DFT results

fluorinated (110) face of rutile-phase SnO2 carrying 9.3 fluorine atoms per square nanometer, ligand transfer F* + AlCl(CH3)2 → Cl* + AlF(CH3)2, which hands Cl to a top Sn atom (originally bonded to 5 O and 1 F), surface area of 1.29 nm² per cell by r2SCAN+rVV10 (remark: a structure isn't fully relaxed; its electronic state is in doubt; other bonds change too; sensitive to the slab's thickness; the saddle covers only part of the step) => qTS(Sn) of the reacting atom (Bader) 2.55 e, qTS(F) of the reacting atom (Bader) -0.88 e, qTS(Al) of the reacting atom (Bader) 2.42 e, qTS(Cl) of the reacting atom (Bader) -0.67 e